According to DFT (r2SCAN), Zr2Fe3Sn [P63/mmc] has an ε_2^inter(0.5 eV) of 47, an ε_2^inter(0.75 eV) of 46, an ε_2^inter(1 eV) of 40, an ε_2^inter(1.25 eV) of 39, an ε_2^inter(1.5 eV) of 34 and an ε_2^inter(2 eV) of 21.
According to DFT (r2SCAN), Ca2Cu7Ga3 [P2/m] has an ε_2^inter(0.5 eV) of 82, an ε_2^inter(0.75 eV) of 52, an ε_2^inter(1 eV) of 27, an ε_2^inter(1.25 eV) of 17, an ε_2^inter(1.5 eV) of 11 and an ε_2^inter(2 eV) of 6.8.